Co<sub>2</sub>Os [C2/c] / PET-OMat-S (machine-learned potential) / transverse speed of sound in a polycrystal 3.034 km/s / elastic Debye temperature 442.3 K
NiPtAs<sub>4</sub> [P2<sub>1</sub>/c] / PET-OMat-S (machine-learned potential) / transverse speed of sound in a polycrystal 2.634 km/s / elastic Debye temperature 337.6 K
ordered Zn<sub>0.8</sub>Cd<sub>0.2</sub>S<sub>0.8</sub>Se<sub>0.2</sub> [Cm] / PET-MAD-S 1.6 (machine-learned potential) / transverse speed of sound in a polycrystal 2.501 km/s / elastic Debye temperature 301.0 K
Rb2H4ZnCdO2I6 [P1] / MACE-MPA-0 (machine-learned potential) / transverse speed of sound in a polycrystal 0.824 km/s / elastic Debye temperature 85.47 K